compound & symmetry & case & functional & remark & result \\
\hline
Na₂CaGeBr₆ & R3 & - & r²SCAN & - & calculated widest band gap in the vicinity of the Fermi level 3.866 eV; calculated HOMO-LUMO energy gap ΔE_HL 3.866 eV \\
In₄Al₂P₃As₃ & R3 & neutral missing P atom (VP), 24-atom supercell & HSE & - & calculated widest band gap in the vicinity of the Fermi level 0.213 eV; calculated HOMO-LUMO energy gap ΔE_HL 0.000 eV \\
MgCd2Zn2Se5 & R3m & neutral Se interstitial, 40-atom cell & PBEsol+D3(BJ) & - & calculated widest band gap in the vicinity of the Fermi level 0.847 eV; calculated HOMO-LUMO energy gap ΔE_HL 0.847 eV \\
NaBa₄B₃N₆ & Im3̄m & neutral Ba self-interstitial (Baᵢ), 28-atom supercell & GGA-PBEsol & - & calculated widest band gap in the vicinity of the Fermi level 0.844 eV; calculated HOMO-LUMO energy gap ΔE_HL 0.000 eV \\
ordered MgPb₂S₂.₅Se₀.₅ & Pmm2 & F substituting for S (FS) (site 3 of 5), on 1 of 20 sublattice sites & GGA-PBEsol & - & calculated widest band gap in the vicinity of the Fermi level 0.457 eV; calculated HOMO-LUMO energy gap ΔE_HL 0.000 eV \\
SiS₂ (silicon(IV) sulfide) & P2₁/c & Ge substituting for Si (GeSi), on 1 of 12 sublattice sites & HISS & - & calculated widest band gap in the vicinity of the Fermi level 4.501 eV; calculated HOMO-LUMO energy gap ΔE_HL 4.501 eV \\
ScSH & P6̄m2 & - & DD-RSH-CAM & - & calculated widest band gap in the vicinity of the Fermi level 1.936 eV; calculated HOMO-LUMO energy gap ΔE_HL 1.936 eV \\
UPd₂S₄ & C2/c & - & HSE & doubtful & calculated widest band gap in the vicinity of the Fermi level 1.548 eV \\
PdF₄ (palladium(IV) fluoride) & I4₁md & Ir substituting for Pd (IrPd), on 1 of 8 sublattice sites & HISS & - & calculated widest band gap in the vicinity of the Fermi level 2.228 eV; calculated HOMO-LUMO energy gap ΔE_HL 2.228 eV; net μ_spin per cell 1 Bohr magnetons; maximum atom-resolved spin moment 0.614 Bohr magnetons \\
KBO₂ (potassium metaborate) & R3̄c & neutral missing O atom (VO) (4-fold site), 48-atom supercell & HSE & - & calculated widest band gap in the vicinity of the Fermi level 4.704 eV; calculated HOMO-LUMO energy gap ΔE_HL 4.704 eV \\
Ca2Ga2O5 & Ima2 & Lu substituting for Ca, 12.5% Lu & HSE & - & calculated widest band gap in the vicinity of the Fermi level 3.736 eV; calculated HOMO-LUMO energy gap ΔE_HL 0.000 eV \\
scheelite-type strontium molybdate(VI) & - & Sc substituting for Sr (ScSr), on 1 of 4 sublattice sites & GGA-PBEsol & - & calculated widest band gap in the vicinity of the Fermi level 3.093 eV; calculated HOMO-LUMO energy gap ΔE_HL 0.000 eV \\